Calculated properties

According to DFT-PBEsol, AgAu₄Pd (P6̄m2, hexagonal) has a formation energy of 0.0 eV per atom.
At the PBE+D4 level, Cu₂BiSbO₄ (P2₁/m, monoclinic) shows a formation energy of -0.7 eV per atom.